DFT results

[CCSD(T) at the basis limit] F(H₃SiO)₂Si-CF₃ (CF₂ elimination): reaction energy ΔE = 0.495 eV